Computed values

1. kesterite-type SnZnCu2S4: r2SCAN+rVV10 computed largest E_g near the Fermi energy 0.484 eV, computed gap between the highest occupied and lowest unoccupied levels 0.484 eV
2. NbTa3K4O12 (Im-3m, cubic), neutral oxygen monovacancy (V_O) (next to 2 Ta), relative to the pure elements, supercell of 40 atoms: r2SCAN formation energy E_f 6.33 eV
3. minium (Pb3O4), iridium at the lead position (Ir_Pb) (6-fold site), site fraction 1/12: r2SCAN+rVV10 total spin moment per cell 1 Bohr magnetons, maximum spin magnetic moment on a single atom 0.520 Bohr magnetons
4. BaCu2Al (R-3m): HSEsol density of electronic states g(E) within roughly 0.2 eV on either side of the Fermi level 0.444 states/eV per atom, avg. Fermi velocity v_F 6.588 10⁵ m/s
5. ordered CdS0.4Se0.6 (Cm, monoclinic): PET-MAD-S 1.6 (machine-learned potential) formation energy -0.79 eV per atom
6. (100) Zn2Hg2CdTe5 surface (C2, monoclinic), film thickness 10.0 Å: AM05 ionization potential (IP) 5.14 eV
7. GaBP2 (Pmc21, orthorhombic), germanium at the gallium position (Ge_Ga), site fraction 1/8: LDA (remark: doubtful: it includes the strain energy of another functional's geometry) ΔE_sub 1.18 eV
8. Nb2MnGe (Ama2, orthorhombic): r2SCAN (remark: doubtful: a missing or small moment may come from starting with too little spin, or none) density of electronic states g(E) within roughly 0.4 eV on either side of the Fermi level 0.566 states/eV per atom, VRH shear modulus G 95.32 GPa, E_VRH 247.2 GPa, frequency of the highest optical mode at Γ in the computed cell 326.7 cm^-1, mixing energy relative to Mn3Ge and Nb3Ge in the Pm-3n structure 100.3 meV per atom
9. MgZr4N5 (I4/m): MS-B86bl (remark: doubtful: it includes the strain energy of another functional's geometry) formation energy -1.55 eV per atom
10. (11-20) PdCo6Fe surface (P3m1, trigonal), film thickness 5.0 Å: r2SCAN γ_surf 2.15 J m-2
11. Pb2Bi2AsPO10 (P1): r2SCAN mixing energy relative to PbBiPO5 and PbBiAsO5 in the P-1 structure 3.111 meV per atom
12. (100) CrB-type ZrSi surface, film thickness 11.2 Å: BLYP (remark: doubtful: it includes the strain energy of another functional's geometry) γ_surf 1.75 J m-2
13. RhLaAsO (P4/nmm, tetragonal): PBEsol+DMFT largest persistent d-electron local moment in the paramagnet 0.138 Bohr magnetons, maximum equal-time d-shell moment 1.206 Bohr magnetons
14. (10-10) Zn2Ni2Ge surface (P-3m1, trigonal), film thickness 6.8 Å: r2SCAN+rVV10 vacuum work function 4.51 eV
15. Zr3PdZn2 (P4/mmm), (110) surface, 9.4 Å film: r2SCAN average nearest-neighbor distance ⟨d_NN⟩ 2.804 angstrom, distance between the top and bottom atomic planes of the slab 7.177 angstrom, shortest interatomic distance d_min 2.742 angstrom
16. Au4Ta (I4/m, tetragonal): AM05 density of electronic states g(E) within roughly 0.4 eV on either side of the Fermi level 0.653 states/eV per atom
17. Mg3S2Se (Cc, monoclinic), neutral antisite selenium on the magnesium sublattice (Se_Mg) (site 1 of 3), relative to the pure elements, supercell of 48 atoms: HSE06 formation energy E_f 4.98 eV
18. TlHgRbCl6 (P312, trigonal), neutral interstitial lithium atom (Li_i), relative to the pure elements, supercell of 27 atoms: r2SCAN formation energy E_f -2.31 eV
19. Sn2ZnNa2S6 (Fdd2, orthorhombic), indium at the tin position (In_Sn), site fraction 1/8: PBEsol+D3(BJ) (remark: doubtful: it includes the strain energy of another functional's geometry) ΔE_sub 1.02 eV
20. (100) Cd4BeTe5 surface (Imm2, orthorhombic), film thickness 4.4 Å: HSE06 ionization potential (IP) 5.95 eV
21. MnCs3I5 (I4/mcm, tetragonal), neutral iodine monovacancy (V_I) (next to 6 Cs), 36-atom supercell: HISS computed largest E_g near the Fermi energy 4.509 eV, total spin moment per cell 21 Bohr magnetons, maximum spin magnetic moment on a single atom 4.683 Bohr magnetons
22. Co4Ir (I4/m, tetragonal): PBEsol+DMFT largest persistent d-electron local moment in the paramagnet 0.668 Bohr magnetons, maximum equal-time d-shell moment 1.623 Bohr magnetons, quasiparticle mass renormalisation 2.048
23. AuPt3Ca2Ge4 (P-4m2, tetragonal), neutral native gold interstitial (Au_i), relative to the pure elements, supercell of 30 atoms: PET-OMAD-S (machine-learned potential) formation energy E_f 1.59 eV
24. La3FeAl3Si2 (P-62m), (10-10) surface, 12.2 Å film: PBEsol γ_surf 1.15 J m-2
25. Cs4AgI3 (Cmmm): WC computed largest E_g near the Fermi energy 2.414 eV, computed gap between the highest occupied and lowest unoccupied levels 2.414 eV
26. Co6Hf3B3Si2Ge (Fmm2, orthorhombic): HISS computed E_gap 0.00 eV
27. pyrite-type GeN2 (Pa-3, cubic), tantalum at the germanium position (Ta_Ge), site fraction 1/8: LDA total spin moment per cell 0.906 Bohr magnetons, maximum spin magnetic moment on a single atom 0.541 Bohr magnetons
28. PdSe6I2, Bi substituting for Se (site 2 of 3) in a sheet, 1 in 24: rVV10 (remark: doubtful: a missing or small moment may come from starting with too little spin, or none) vacuum work function 5.05 eV
29. CuYMg4 (Cmmm, orthorhombic), cadmium at the magnesium position (Cd_Mg) (site 2 of 6), site fraction 1/32: LDA density of electronic states g(E) within roughly 0.4 eV on either side of the Fermi level 0.504 states/eV per atom
30. CuInSb (F-43m, cubic): PET-OMat-S (machine-learned potential) volume 22.9 Å³/atom
31. ordered Fe3Ge0.5Si0.5 (P4/mmm, tetragonal): PBEsol+DMFT largest persistent d-electron local moment in the paramagnet 1.464 Bohr magnetons, maximum equal-time d-shell moment 2.151 Bohr magnetons
32. Cu2MoSe4 (I-42m), sheet, 3 layers: HSE12s computed minimum vertical band gap 1.941 eV